First-principles data

Y2Pt2O7 in Fd-3m, gap: HSE06, wavelength: 276, period: 100, width: 30, height: 150 by r²SCAN with the gap of HSE06, with independent particles -> n (film, λ = 276 nm) 3.29, extinction coefficient κ of the film at a wavelength of 276 nm 0.29